First-principles data

gallium arsenide GaAs, vacancy on the As sublattice adjacent to Si substituting for As, charge +1, spin 1/2, about Cs symmetry, nucleus: As with 4 Ga at 2.45 to 2.48 Å, 2.45 Å from the atom with the most spin by PBEsol on HSE06 geometries (remark: this charge is never the stable one; the isotropic part lacks core polarization; in a test radical the isotropic part was over 25% off the all-electron value) -> Fermi contact hyperfine constant of ⁷⁵As 19.1 MHz, ⁷⁵As anisotropic hyperfine constant b (A∥ = a + 2b) 10.9 MHz